DFT results

crystal & space group & method & electron band mass [m_0] \\
\hline
TmSeF & #62 & r2SCAN & 1.50 \\
KCrHfS4 & P2/m & r2SCAN & 0.80 \\
SrMg$_{30}$TiO$_{32}$ & #123 & r2SCAN+U & 0.37 \\
C5NCl5 & Pc & r2SCAN+rVV10 & 2.50 \\
Cs$_{2}$Np$_{2}$ZrSe$_{6}$ & #12 & r2SCAN+rVV10 & 0.44 \\
ordered K$_{0.5}$Li$_{0.5}$BiF$_{4}$ & #2 & r2SCAN & 0.64 \\
RbBBr$_{4}$ & #63 & r2SCAN+rVV10 & 0.77 \\
Ag$_{4}$TiTe$_{4}$ & #121 & r2SCAN+rVV10 & 1.60 \\
Li$_{3}$DyY$_{2}$S$_{6}$ & #12 & r2SCAN & 0.49 \\
C$_{14}$H$_{18}$O$_{7}$ & #4 & r2SCAN+rVV10 & 5.10 \\
Ca$_{2}$PtSnO$_{6}$ & #14 & r2SCAN & 1.50 \\
KNaSnF$_{6}$ & #33 & r2SCAN & 0.73 \\